Computed values

crystal  space group  system  functional  formation energy [eV atom⁻¹]
Sr2Si5N8  Pmn21  -  r2SCAN meta-GGA  -1.39
IrBeB  P4/nmm  -  r2SCAN+rVV10  -0.42
Hf₂TiSb  I4̄  spin-paired calculation  r2SCAN meta-GGA  -0.43
BaB3C3  P-62m  -  r2SCAN meta-GGA  -0.17